First-principles data

According to r2SCAN, Sc on Si's site in beta-Si3N4 (P63/m) (charge -1) (remark: such values missed their lab check) has a mean initial-state N 1s binding energy shift from the pristine crystal for 2 atoms at 2.0 Å from the defect centre, 3rd highest in value of 3 inequivalent sets there of -1.76 eV, a nitrogen 1s initial-state chemical shift in binding energy, referenced to the perfect lattice, for the atom with the 2nd highest value among 3 distinct kinds lying 2.0 Å from the centre of the defect of -1.64 eV, an initial-state N 1s BE shift vs. pristine bulk (one atom at 2.0 Å from the defect center, highest-valued of 3 distinct environments there) of -1.51 eV, an initial-state chemical shift of the nitrogen 1s binding energy for one atom 2.9 Å from the centre of the defect, referenced to the perfect lattice of -0.15 eV, an initial-state chemical shift of the nitrogen 1s binding energy for one atom 3.2 Å from the centre of the defect, referenced to the perfect lattice of -0.31 eV and an initial-state chemical shift of the nitrogen 1s binding energy for one atom 3.4 Å from the centre of the defect, referenced to the perfect lattice of -0.36 eV.
According to r2SCAN, a N vacancy complexed with Ga on the Al site in aluminum nitride (in the q = -1 charge state) (remark: such values missed their lab check) has a N 1s ΔBE (initial state, defective minus perfect crystal, 2-atom average at 2.5 Å from the defect center) of -0.51 eV, an initial-state chemical shift of the nitrogen 1s binding energy for one atom 2.6 Å from the centre of the defect, referenced to the perfect lattice of -0.94 eV, an initial-state chemical shift of the nitrogen 1s binding energy for one atom 3.1 Å from the centre of the defect, referenced to the perfect lattice of -0.37 eV, a N 1s ΔBE (initial state, defective minus perfect crystal, 2-atom average at 3.2 Å from the defect center) of -0.23 eV, an initial-state chemical shift of the nitrogen 1s binding energy for one atom 3.7 Å from the centre of the defect, referenced to the perfect lattice of -0.35 eV and a N 1s ΔBE (initial state, defective minus perfect crystal, 2-atom average at 4.0 Å from the defect center) of -0.66 eV.